Calculations on intermetallic Pd₅Sn₂ (space group Ibam) (compare: mixture) with LDA against the same mixture relaxed again yield a formation energy with respect to competing phases (LDA) of 31 meV per atom.
With LDA against the same mixture relaxed again, we obtain for TiW3 (space group Fm-3m) (compare: mixture) a formation energy with respect to competing phases (LDA) of 19 meV per atom.
Calculations on intermetallic MgTiRh (space group P4/nmm) (compare: mixture) with LDA against the same mixture relaxed again yield a formation energy with respect to competing phases (LDA) of -16 meV per atom.
Calculations on Sr2IrO4 (space group I41/acd) (compare: mixture) with LDA against the same mixture relaxed again yield a formation energy with respect to competing phases (LDA) of -6 meV per atom.
With LDA against the same mixture relaxed again, we obtain for CN₃Sc₈ (space group R3̄m) (compare: mixture) a formation energy with respect to competing phases (LDA) of 3 meV per atom.
Calculations on CaPd₂As₂ (calcium palladium arsenide) (space group I4/mmm) (compare: mixture) with LDA against the same mixture relaxed again yield a formation energy with respect to competing phases (LDA) of 12 meV per atom.
With LDA against the same mixture relaxed again, we obtain for monoclinic YAM (compare: mixture) a formation energy with respect to competing phases (LDA) of 60 meV per atom.
Calculations on intermetallic Ag₃AuGa (space group Pnma) (compare: mixture) with LDA against the same mixture relaxed again yield a formation energy with respect to competing phases (LDA) of 27 meV per atom.
With LDA against the same mixture relaxed again, we obtain for YZrBi (space group I4/mmm) (compare: mixture) a formation energy with respect to competing phases (LDA) of -9 meV per atom.
Calculations on intermetallic Ba₃Ir₄In₄ (space group I4̄3m) (compare: mixture) with LDA against the same mixture relaxed again yield a formation energy with respect to competing phases (LDA) of 22 meV per atom.
Calculations on AsCuSe (space group Pnma) (compare: mixture) with LDA against the same mixture relaxed again yield a formation energy with respect to competing phases (LDA) of -34 meV per atom.
Calculations on InSb2Te4 (space group R-3m) (compare: mixture) with LDA against the same mixture relaxed again yield a formation energy with respect to competing phases (LDA) of 8 meV per atom.